DFT results

Q: What does GGA-PBE give for K2B2ZrO6 in R-3m?
A: The CBM effective mass is 1.08 m_0.

Task: estimate the r²SCAN result for Sc2InGaSi4O14 in C2, no. 5.
Answer: CBM effective mass 0.59 m_0

Q: What does GGA-PBE give for MgCdAl3InS8 in R3m, no. 160?
A: The CBM effective mass is 0.40 m_0.

Task: estimate the GGA-PBEsol result for Ti2PtNiGe2 in R3m, no. 160.
Answer: CBM effective mass 2.35 m_0

Task: estimate the PBE+D3(BJ) result for a sheet of In2SeS in P3m1, no. 156 (2L).
Answer: CBM effective mass 0.19 m_0

Task: estimate the PBEsol+D3(BJ) result for Ge2CO2 in I-4m2, no. 119.
Answer: CBM effective mass 0.28 m_0

Task: estimate the GGA-PBE result for BaSrTiSnO6 in Pmmm, no. 47.
Answer: CBM effective mass 0.39 m_0

Q: What does MS2 give for ScTaO4 in I-4m2, no. 119 (remark: doubtful)?
A: The CBM effective mass is 0.49 m_0.

Task: estimate the PBE+D3(BJ) result for a sheet of In3GaSe4 in Pm (1 layer).
Answer: CBM effective mass 0.18 m_0

Q: What does r²SCAN+D3(BJ) give for ZnTiO3 in C2/m, no. 12 (remark: doubtful)?
A: The CBM effective mass is 0.91 m_0.

Q: What does DFT-LDA give for In2Al3As5 in C2, no. 5?
A: The CBM effective mass is 0.07 m_0.

Q: What does rev-vdW-DF2 give for Ge8S4Te3Se in Cm, no. 8 (remark: doubtful)?
A: The CBM effective mass is 0.22 m_0.